First-principles data

Formula & System & Functional & Remark & Result \\
\hline
amorphous InGaZnO$_4$ quenched at 3 K/ps & Zn atom (neighbours O at 1.92, 1.99, 1.99 and 2.11 Å; H at 1.88 Å; nearest metal Zn at 2.78 Å; 1.88 Å from the defect) at interstitial H (charge 0; as H on metal; nearest metals Zn at 1.8 Å, Zn at 1.9 Å, In at 2.5 Å, Ga at 2.8 Å and Zn at 3.4 Å) & LAK on r²SCAN geometries & a learned potential made the glass; the structure isn't a minimum in HSE06; this form is never the stable one in HSE06 & s-channel spin population in the atom's projector augmented-wave sphere -0.009 electrons; atomic p spin population (PAW sphere) 0.002 electrons; d spin density integrated over the atom's PAW sphere 0.052 electrons \\
MoCl$_4$ adsorbed on Mo(110) with a precoverage of 3.6 C$_2$H$_5$ nm⁻² & 1.12 nm² cell & rev-vdW-DF2 & this method missed its lab check on clean surfaces; it may split as it lands; an adsorbed state may be short-lived & weakening of adsorption relative to the clean surface (positive if weaker) 1.08 eV \\
Ru(0001), with a quarter layer of O in hcp hollows (2×2) & O atom (in CO; bonded to C) of reacted W(CO)6 (split into C5O5W (on Ru) and CO (on Ru)), coverage 0.99 per nm² & PBEsol ΔSCF on r²SCAN+rVV10 geometries & its lab check passed, but had no case like this; other products may be lower & O 1s binding energy (referenced to the Fermi level, calibrated to one measured line) 531.72 eV \\
AlN & pair made of an Al-site vacancy and Be on the Al site, net spin 1 μB at charge +1 and 0 μB at charge 0, in a metastable form at charge +1 & HSE06 hybrid DFT & the same atoms are lower as another defect; may be a broken-symmetry spin state; the spin is unsure; such values missed their lab check & effective phonon energy at charge +1, +1/0 configuration coordinate 46 meV; lattice relaxation energy in charge state 0, starting from the relaxed structure of charge state +1 1.01 eV; HR factor, q = 0, starting at the q = +1 geometry 15; effective phonon energy at charge 0, +1/0 configuration coordinate 63 meV; 0 K emission peak width (FWHM) for capture of a CBM electron by the +1 charge state 0.47 eV \\